First-principles data

B2GP-PLYP-D3(BJ)//ωB97X-D3(BJ) run on gas-phase dissociation ZnEt(SiMe3) → Zn(SiMe3) + C2H5 (remark: not checked against measurements) finished: bond cleavage energy at 0 K = 2.62 eV
r2SCAN-D4//ωB97X-D3(BJ) run on gas-phase dissociation NEt3 → CH3CHN(CH2CH3)2 + H, parent molecule: triethylamine (remark: not checked against measurements) finished: bond cleavage energy at 0 K = 3.57 eV
r2SCAN-D4//ωB97X-D3(BJ) run on removal of PF3 from gaseous Cr(PF3)2 to leave Cr(PF3) (remark: not checked against measurements) finished: bond cleavage energy at 0 K = 0.47 eV
ωB97M-V//ωB97X-D3(BJ) run on gas-phase dissociation ZrF4(py) → ZrF4 + pyridine, py: pyridine (remark: not checked against measurements) finished: bond cleavage energy at 0 K = 1.06 eV
B2GP-PLYP-D3(BJ)//ωB97X-D3(BJ) run on RuO2H + H channel of gas-phase RuO2H2 dissociation (remark: not checked against measurements) finished: bond cleavage energy at 0 K = 3.01 eV
r2SCAN-D4//ωB97X-D3(BJ) run on removal of NCO from gaseous SnH3(NCO) to leave SnH3 (remark: not checked against measurements) finished: bond cleavage energy at 0 K = 3.72 eV
r2SCAN-D4//ωB97X-D3(BJ) run on the gas-phase dissociation HOBr → BrO + H (remark: not checked against measurements) finished: bond cleavage energy at 0 K = 3.87 eV
PBE0-D3(BJ)//ωB97X-D3(BJ) run on removal of C2H4 from gaseous Ir(C2H4)(CO) to leave Ir(CO) (remark: not checked against measurements) finished: bond cleavage energy at 0 K = 1.76 eV
r2SCAN-D4//ωB97X-D3(BJ) run on gas-phase fragmentation of Sb(NH2) into atomic antimony and NH2 (remark: not checked against measurements; a ground state's spin is unsure) finished: bond cleavage energy at 0 K = 2.30 eV
r2SCAN-D4//ωB97X-D3(BJ) run on the gas-phase dissociation SiMe2Br2 → SiMeBr2 + CH3 (remark: not checked against measurements) finished: bond cleavage energy at 0 K = 3.56 eV
B2GP-PLYP-D3(BJ)//ωB97X-D3(BJ) run on PbF + F channel of gas-phase PbF2 dissociation (remark: not checked against measurements) finished: bond cleavage energy at 0 K = 4.42 eV
r2SCAN-D4//ωB97X-D3(BJ) run on the gas-phase dissociation In(EtCp)Me → InMe + EtCp (remark: not checked against measurements) finished: bond cleavage energy at 0 K = 1.20 eV